ordered Al$_{0.25}$Ga$_{0.75}$BNP in P-6m2, (0001)-plane biaxial strain: +2% by PBE+D3(BJ) (remark: doubtful: the gap is so narrow that the bands may be inverted) → reciprocal of the direction-averaged inverse hole effective mass 0.258 mₑ
KLaTi2O6 in Amm2, +1.12% shear strain between [100] and [001] by PBEsol+U (remark: doubtful) → reciprocal of the direction-averaged inverse hole effective mass 1.226 mₑ